First-principles data

When SSeZn2 (space group P-4m2, #115) is calculated with HSE06 hybrid DFT, the calculated E_gap is 2.63 eV.
When GaPt2W (space group Fm-3m, #225) is calculated with DFT-LDA, the calculated E_gap is 0.00 eV.
When Ge2I3S2Sb (space group Cmcm, #63) (at 1 gigapascals) is calculated with HSE06@PBE, the calculated E_gap is 1.34 eV.
When LaLuO6Y2 (space group P3m1, #156) is calculated with LAK, the calculated E_gap is 4.57 eV.